{"formula": "IrMgMoRu", "sg": "F-43m, cubic", "xc": "TPSS", "N(E) within ~0.2 eV of E_F [states/eV per atom]": 1.261, "avg. Fermi velocity v_F [10⁵ m/s]": 2.071}
{"formula": "Ba2STe", "sg": "R3m, rhombohedral", "xc": "DFT (PBEsol)", "theoretical lowest direct bandgap [eV]": 2.415}
{"formula": "S2Si", "sg": "Pna2_1, orthorhombic", "case": "+1.5% biaxial strain in the (001) plane", "xc": "HSE06 hybrid DFT", "theoretical lowest direct bandgap [eV]": 4.341, "E(ε) − E(0) [meV/atom]": 1.986, "mean in-plane stress (negative in compression) [GPa]": 0.913}
{"formula": "MoO12Y6", "sg": "R-3, rhombohedral", "case": "+1.5% uniaxial strain along [11-20]", "xc": "r2SCAN+D3(BJ)", "mean high-frequency relative permittivity": 4.455, "direction-averaged n(0)": 2.111}
{"formula": "Cu3PtNi2", "sg": "P3m1", "xc": "DFT-LDA", "N(E) within ~0.2 eV of E_F [states/eV per atom]": 0.958, "spin polarisation in the vicinity of the Fermi level [%]": -52.65, "largest local spin magnetic moment μ_spin [Bohr magnetons]": 0.430}
{"formula": "AgAuCuPd", "sg": "P4mm, tetragonal", "xc": "HSE06 hybrid DFT", "heat of formation [eV per atom]": -0.14}
{"formula": "Ni2InAuSn2", "sg": "P-4m2", "xc": "PBEsol+DMFT", "maximum dynamically screened moment of a d shell in the paramagnetic state [Bohr magnetons]": 0.039, "instantaneous d-shell moment (maximum over sites) [Bohr magnetons]": 0.951, "effective mass enhancement": 1.163}
{"formula": "CrMo4", "sg": "R-3m", "xc": "DFT (PBEsol)", "remark": "without LO-TO splitting", "highest-frequency Γ mode without LO–TO splitting [cm⁻¹]": 252}
{"formula": "Ge6Si3Sn", "sg": "Cm, monoclinic", "xc": "HSE06 hybrid DFT", "theoretical bandgap [eV]": 0.83}
{"formula": "Ag2Au", "sg": "C2/m, monoclinic", "case": "-0.75% biaxial strain in the (001) plane", "xc": "EAM (force field)", "softest optical mode frequency at q = 0 (negative if unstable) [cm⁻¹]": 60.20}
{"formula": "MgZr3", "sg": "I4/mmm", "xc": "DFT-LDA", "remark": "doubtful: the average over energy may be far from the value at the Fermi level itself, and can even change the other way", "N(E) within ~0.2 eV of E_F [states/eV per atom]": 0.836}
{"formula": "MgCdZn2Se4", "sg": "P-42m", "xc": "HSE06 hybrid DFT", "theoretical lowest direct bandgap [eV]": 2.373}
{"formula": "MgO2", "sg": "Pa-3", "xc": "PET-OMAD-S (machine-learned potential)", "longitudinal wave speed c_L in a polycrystal [km/s]": 8.600, "transverse sound velocity v_t of the polycrystalline aggregate [km/s]": 5.057, "Debye temperature Θ_D from the average sound velocity [K]": 789.0}
{"formula": "AgF4Mg", "sg": "P2_1/c, monoclinic", "xc": "DFT-LDA", "remark": "without LO-TO splitting", "highest-frequency Γ mode without LO–TO splitting [cm⁻¹]": 500}
{"formula": "BeSe2Zn", "sg": "P-4m2, tetragonal", "case": "-1% uniaxial strain along [001]", "xc": "B1WC", "theoretical bandgap [eV]": 3.40}
{"formula": "BiCl6CsCu2", "sg": "R-3, rhombohedral", "case": "-1% uniaxial strain along [0001]", "xc": "DFT-LDA", "E(ε) − E(0) [meV/atom]": 0.106, "uniaxial stress σ (positive in tension) [GPa]": -0.113}